{"compound": "Zr2NiSi3", "space_group": "Fmmm", "system": "neutral vacant Si site (site 2 of 2), 24-atom cell", "method": "r2SCAN+rVV10", "average DOS within approximately ±0.4 eV of the Fermi level [states/eV per atom]": 0.422}